DFT results

monoclinic WTaSSe3 (Pm, monoclinic); LDA+SOC; density of states within about 0.4 eV of the Fermi energy: 0.360 states/eV per atom
orthorhombic SnAgAu2 (Cmcm, orthorhombic), (001) face, 9.8 Å film; LDA (remark: doubtful); density of states within about 0.2 eV of the Fermi energy: 0.353 states/eV per atom